Calculated properties

Crystal & Space group & Case & Theory & Remark & Result \\
\hline
SrPd$_{2}$Sn$_{2}$ & #139 & - & PBEsol+DMFT & - & largest lasting moment of a d shell in the paramagnet 0.007 μB; largest instantaneous moment of a d shell 0.643 μB; mass enhancement of the quasiparticles 1.008 \\
MgCN$_{2}$ & #194 & - & DD-RSH-CAM & - & theoretical smallest direct gap 6.855 eV \\
CV$_{2}$ & #164 & uniaxial ε_[11$\bar{2}$0] = +2.4%, ε$_{⊥}$ = 0 & HISS & without LO-TO splitting & highest zone-center phonon 727 cm⁻¹ \\
Mg$_{4}$IrPdIn$_{2}$ & #187 & - & HSE12s & - & theoretical band gap 0.00 eV \\
ZrAsP & #129 & - & HSE06 & - & density of states within about 0.2 eV of the Fermi level 0.304 states/eV per atom \\
ScGaN$_{2}$ & #59 & - & HSE06 & - & theoretical smallest direct gap 2.717 eV \\
Ti$_{2}$AuAg$_{3}$ & #99 & - & PBEsol & - & elastic constant C44 75.87 GPa; largest spin moment on one atom 0.391 μB \\
Nb2WCN2 & Amm2 & - & r²SCAN+SOC & - & formation energy -0.75 eV per atom \\
Pt$_{2}$AgGa & #123 & - & PET-OMAD-S (machine-learned potential) & without LO-TO splitting & highest zone-center phonon 227 cm⁻¹ \\
HfZrCuZn & P4mm & on the lattice of HfZrPdZn & HSE06 & - & density of states within about 0.2 eV of the Fermi level 0.812 states/eV per atom; mean Fermi velocity 2.785 10⁵ m/s \\
CuAuZnGeSe4 & I-4 & - & MS1 & doubtful: it includes the strain energy of another functional's geometry & formation energy -0.24 eV per atom \\
In$_{3}$GaSeS$_{3}$ & #6 & (001) in-plane biaxial strain of -3%, no out-of-plane cell relaxation & HISS+SOC & - & theoretical band gap 2.89 eV \\
InGa & P-6m2 & - & WC & - & density of states within about 0.2 eV of the Fermi level 0.437 states/eV per atom; mean Fermi velocity 13.60 10⁵ m/s; Drude plasma energy (mean over directions) 10.19 eV; Drude plasma energy (in the basal plane) 9.904 eV; Drude plasma energy (along c) 10.75 eV; resistivity times mean free path, ρλ (mean over directions) 6.979 10⁻¹⁶ Ω m² \\
VWPd$_{2}$ & #65 & - & PBEsol & - & lowest optical phonon at the zone centre (negative if imaginary) 86.94 cm⁻¹; electron-phonon coupling constant λ 0.487; electrons' mean free path at 300 K 5.320 nm \\
GaAl5N6 & P3m1 & - & HSE06 & - & theoretical band gap 4.10 eV \\
Sc$_{2}$CH$_{2}$ & #164 & - & PET-OMat-S (machine-learned potential) & - & volume 10.8 Å³ per atom \\